First-principles data

[r²SCAN] tetragonal ordered Hf0.5Ti0.5In (space group P4/mmm, tetragonal): interband ε2 (0.5 eV) = 60, interband ε2 (0.75 eV) = 30, interband ε2 (1 eV) = 27, interband ε2 (1.25 eV) = 23, interband ε2 (1.5 eV) = 26, interband ε2 (2 eV) = 18
[r²SCAN+rVV10] tetragonal Bi1 Na1 (space group P4/mmm, tetragonal): interband ε2 (3 eV) = 1.5, interband ε2 (5 eV) = 3.7
[r²SCAN] orthorhombic Ag4 In5 Sr2 (space group Fmmm, orthorhombic): interband ε2 (3 eV) = 8.5, interband ε2 (5 eV) = 3.3
[r²SCAN] hexagonal Ir2 Sc3 Zn3 (space group P-62m, hexagonal): interband ε2 (3 eV) = 13, interband ε2 (5 eV) = 7.3
[r²SCAN] tetragonal Fe1 Ni1 P1 (space group P4/nmm, tetragonal): interband ε2 (0.5 eV) = 38, interband ε2 (0.75 eV) = 29, interband ε2 (1 eV) = 32, interband ε2 (1.25 eV) = 27, interband ε2 (1.5 eV) = 26, interband ε2 (2 eV) = 23
[r²SCAN] orthorhombic Ni2 Sc1 Y1 (space group Amm2, orthorhombic): interband ε2 (0.5 eV) = 54, interband ε2 (0.75 eV) = 36, interband ε2 (1 eV) = 32, interband ε2 (1.25 eV) = 32, interband ε2 (1.5 eV) = 27, interband ε2 (2 eV) = 19
[r²SCAN] Ca2RuZn3 (space group R-3m): interband ε2 (0.5 eV) = 45, interband ε2 (0.75 eV) = 34, interband ε2 (1 eV) = 37, interband ε2 (1.25 eV) = 29, interband ε2 (1.5 eV) = 27, interband ε2 (2 eV) = 20
[r²SCAN+rVV10] tetragonal As1 Bi2 Y3 (space group I4/mmm, tetragonal): interband ε2 (3 eV) = 11, interband ε2 (5 eV) = 11